Calculated properties

Q: What does r2SCAN+rVV10 give for the reaction HfCp2Me2 → C12H15Hf* + H* (by C-H scission; HfCp2Me2 = bis(cyclopentadienyl)dimethylhafnium) at a full inhibitor layer of trimethoxy(propyl)silane (bound by Si(nPr)(OMe)3 → SiC6H15O3* + ½ H2; 1.9 per nm²) on clean ruthenium (0001) surface (1.57 nm² cell) (remark: an unconfirmed saddle; the inhibitors move aside, over an unknown barrier)?
A: The reacting C-H distance at the transition state is 1.52 Å, the reacting H-Ru distance at the transition state is 1.66 Å and the reacting C-Ru distance at the transition state is 2.07 Å.